Computed values

According to detailed balance with unit sticking on rev-vdW-DF2, AlH(CH₃)₂ adsorbed on the Al/Ru-terminated RuAl(110) surface (remark: this method missed its lab check on binding energies; some starts fell apart, so it may be short-lived) has a log10 of the desorption rate constant in s⁻¹ at 200 °C of -11.5, a log10 of the desorption rate constant in s⁻¹ at 300 °C of -6.5 and a log10 of the desorption rate constant in s⁻¹ at 400 °C of -3.0.
At the transition-state theory on HSE06-D3(BJ)//r²SCAN+rVV10 with a ωB97M-V cluster correction level, the etch step (*O)3Si(OH) + HF(g) → (*O)2SiF(OH) + *OH (HF breaking the Si-O back bond, with a neighbouring group of the surface as the proton's relay) on amorphous SiO₂ surface with 1.4 free OH/nm² (at the Si that starts bonded to O at 1.62, O at 1.64, O at 1.64 and O at 1.66 Å, whose 1.64 Å bond breaks, 1.45 nm² cell) (remark: r2SCAN+rVV10 missed its lab check on barriers; one patch of a glass that a learned potential made; one site of one small amorphous model; other bonds change too; the surface is metastable, as it has a lower form) shows a log10 of the rate constant in s⁻¹ for reaction from the adsorbed state at 25 °C of -14.3, a log10 of the rate constant in s⁻¹ for reaction from the adsorbed state at 250 °C of -2.8 and a log10 of the rate constant in s⁻¹ for reaction from the adsorbed state at 600 °C of 3.2.
According to DFT-r2SCAN, a free-standing 0.63 nm diameter [001] nanowire of Al3Hf in I4/mmm (D022 structure, 16 atoms per repeat, as Al12Hf4) has a fractional coordination loss 1 − ⟨Z⟩/Z_bulk of the ideal cut (neighbors within 3.33 Å) of 44 % and a proportion of under-coordinated atoms in the unrelaxed, as-cut geometry of 100 %.
According to DFT-HSE06, a Sn-on-As substitution in ordered AlSb₀.₇₅As₀.₂₅ in P4̄3m (an ordered alloy) (remark: not checked against measurements) has a ZPL position for electron capture by a center of charge 0 of 1.14 eV.
At the DFT-HSE06 level, interstitial H near the SiO₂/Si(110) interface (3.0 Å into the amorphous SiO2 from interface 2, bonded to 1 O at charge +1, bonded to 1 Si at charge -1) (remark: one site in one model; one charge is only metastable; its rebonding leaves an atom further out short of a bond; the H stays a proton, with its electrons on the stack's own atoms; this method missed its lab check) shows an energy of the +1/0 charge transition level above the valence-band maximum of silicon of 1.49 eV, a trap level depth Ec − Et for the +1/0 transition, relative to Ec of silicon of -0.36 eV, a (+1/0) charge transition level above the a-SiO₂ VBM of 5.08 eV and a conduction band minimum of amorphous SiO₂ minus the (+1/0) charge transition level of 2.39 eV.
According to DFT-PBEsol, Ni in Fm3̄m (in shear on (110) along [001], other stresses relaxed) (remark: past the first instability in PBEsol) has a true shear stress at a shear strain of 32.4% of 30.6 GPa, a true shear stress at a shear strain of 33.2% of 29.9 GPa and a true shear stress at a shear strain of 35% of 26.7 GPa.
At the PBEsol ΔSCF on HSE06 geometries level, an O atom (bonded to 1 Ge at 1.73 Å and 1 Hf at 2.00 Å with an angle of 171°; 3.7 Å from the defect's centre; 0.8 Å into the amorphous HfO2 from the interface) at a Ge dangling bond (backed by three Ge) (charge -1; 0.2 Å into the Ge from the interface) in a stack of HfO2 on Ge(001) (remark: atoms' shifts narrowly missed their lab check; one small model of the interface) shows an O 1s CLS vs. mean BE inside defect-free a-HfO₂ of -0.47 eV, an initial-state component of the O 1s binding-energy shift, referenced to the average peak position inside the pristine a-HfO₂ of -0.03 eV and a core-hole screening part of the oxygen 1s XPS peak shift from the mean position inside the defect-free amorphous HfO₂ layer of -0.44 eV.
According to ωB97M-V/SMD//B3LYP-D4, Zn–O scission by HF₂⁻(aq) in a cluster model of In, Ga, Zn or Sn oxide such as IGZO or ITO (Zn(OH)(H₂O)₂–OGa(OH)₂(H₂O)) (3 further explicit waters, etchant at 1 mol/L, a path on which the metal first binds the new group) (remark: this method missed its lab check; includes the metal's uptake of water; the metal may hold too few waters; forms with a further bridge, which can be much lower, were left out) has a relative electronic energy of intermediate 2 with the bond uncleaved and a new ligand other than water at the metal center (separated reactants = 0) of -111.0 kJ mol⁻¹ and a ΔEel of the Zn–O bond-breaking transition state TS3 vs. separated reactants of -94.8 kJ mol⁻¹.
According to r²SCAN+rVV10, one H2 molecule in Y₂O₃ glass (remark: not checked against measurements; a learned potential made the glass; for the intact gas, which may also react with the glass; in some cells counted from a lower form of the glass, or a lower path may be missing) has a median permeation barrier over 5 cells (highest point on the lowest-barrier path through the glass, relative to the free gas) of 1.55 eV, a ZPVE-corrected permeation energy barrier (top of the easiest percolation path through the glass, free gas taken as zero, median over 5 cells) of 1.73 eV, a median Ea for diffusion (highest transition state on the easiest route through the glass vs. the most stable site, n = 5 cells) of 1.48 eV and a ZPE-corrected diffusion barrier (highest point on the lowest-barrier path through the glass, relative to the most stable site, median of 5 cells) of 1.53 eV.
At the DFT (LDA) level, magnesium and molybdenum co-doped ZrO₂, monoclinic P21/c polymorph, 3.12% and 3.12% of cation sites respectively (stress-free, one quasi-random Zr30MgMoO64 cell) (remark: not checked against measurements) shows an energy relative to the polar orthorhombic Pca2_1 phase of -37.7 meV per formula unit.
According to r²SCAN+rVV10, the reaction Si-O + CH3OH → Si-OCH3 + H-O of one molecule with one Si-O bond in amorphous HfSiO4 (at one 1.62 Å bond picked as typical, with the attacked Si bonded to 4 O, and the leaving O to 2 Si at an angle of 133° to the bond, with the molecule beside it, before it reacts) (remark: a learned potential made the glass) has a q_Bader(attacked Si) of 3.25 e, an AIM charge on the departing oxygen atom of -1.63 e, a net Bader charge on the reacting molecule's O of -1.23 e and an atoms-in-molecules (AIM) net charge of the transferred hydrogen of 0.64 e.
At the ωB97M-V//ωB97X-D3(BJ) level, the gas-phase dissociative ionization e⁻ + La(NHMe)3 → La(NHMe)2⁺ (rearranged) + NHMe + 2 e⁻ (remark: not checked against measurements) shows a thermodynamic threshold (T = 0 K) of 8.31 eV.